Calculated properties

Compound; Space group; Method; Result
orthorhombic W3Rh5; Amm2, orthorhombic; DFT (r2SCAN); W–Rh nearest-neighbor distance 2.69 angstrom
cubic Ca2NF; Fd-3m, cubic; DFT (r2SCAN); "Ca–N nearest-neighbor distance 2.38 angstrom; Ca–F nearest-neighbor distance 2.59 angstrom"
tetragonal TiPd3Pt4; I4/mmm, tetragonal; DFT (r2SCAN); "Pd–Pt nearest-neighbor distance 2.72 angstrom; Ti–Pt nearest-neighbor distance 2.72 angstrom; nearest-neighbour Pd–Pd distance 2.77 angstrom"
Sc2Pd9Te; P4/mmm; DFT (r2SCAN); "Sc–Pd nearest-neighbor distance 2.79 angstrom; nearest-neighbour Pd–Pd distance 2.80 angstrom; Pd–Te nearest-neighbor distance 2.82 angstrom"
monoclinic InSBr; P21/c, monoclinic; r2SCAN+rVV10; "In–S nearest-neighbor distance 2.50 angstrom; In–Br nearest-neighbor distance 2.79 angstrom"
rhombohedral Sc3Ni8Al; R3m, rhombohedral; DFT (r2SCAN); "nearest-neighbour Ni–Ni distance 2.37 angstrom; Ni–Al nearest-neighbor distance 2.72 angstrom; Sc–Ni nearest-neighbor distance 2.73 angstrom"
monoclinic Pd4BiSb; C2/m, monoclinic; DFT (r2SCAN); "Pd–Bi nearest-neighbor distance 2.77 angstrom; Pd–Sb nearest-neighbor distance 2.78 angstrom"
Y3Ag3In8; Immm; DFT (r2SCAN); "Ag–In nearest-neighbor distance 2.83 angstrom; nearest-neighbour Ag–Ag distance 2.86 angstrom; nearest-neighbour In–In distance 2.87 angstrom; Y–Ag nearest-neighbor distance 3.23 angstrom; Y–In nearest-neighbor distance 3.30 angstrom"